DFT results

| Compound | System | Functional | Remark | Harmonic wavenumber [cm-1] |
|---|---|---|---|---|
| amorphous InGaZnO$_4$ with 6.9 OH/nm² | band of the wag of SiH2 bonded to N and O (one mode per cell) at the reacting site before the step O-SiH2(NHtBu)* + H2O → O-SiH2(OH)* + tBuNH2 (earlier: SiH2(NHtBu)2 binds at O-H and loses NHtBu as tBuNH2), supercell cross-section 1.2 nm² | r2SCAN+rVV10 | such values missed their lab check in r2SCAN+rVV10; one small patch, and a learned potential made the glass | 916 |